Calculated properties

We ran r2SCAN+rVV10 on Cu substituting for Pb in galena (PbS) (Fm-3m) (6.25% Cu) and found that its lattice parameter a is 5.909 Å, its mean dopant-site bond length (CN = 6) is 2.790 Å and its volumetric strain based on volume per atom is -1.650 %. When URu₂Si₂ (I4/mmm, tetragonal) is calculated with DFT-PBEsol (remark: not the ground state), the lattice parameter a is 4.100 Å, the c-axis length is 9.474 Å, the ρ is 10.35 g/cc, the avg. NN distance rNN is 2.518 Å and the minimum distance between any two atoms is 2.365 Å. In experiments on it, a = 4.121 Å (ThCr2Si2 type) and the density is 10.1 g/cm³ (body-centred tetragonal). We ran DFT-r2SCAN on Ge₅Si₂ (Cm, monoclinic) and found that its lattice parameter a is 6.860 Å, its cell parameter along the b axis is 3.960 Å and its c-axis length is 22.75 Å. When KTlO₂ (R3̄m, rhombohedral) is calculated with DFT-HSE06, the lattice parameter a is 3.434 Å, the c-axis length is 18.35 Å, the ρ is 7.322 g/cc, the avg. NN distance rNN is 2.413 Å and the minimum distance between any two atoms is 2.306 Å. Experimentally, KTlO2 (R-3m) has a = 3.43, c = 18.3 Å (α-NaFeO2 type).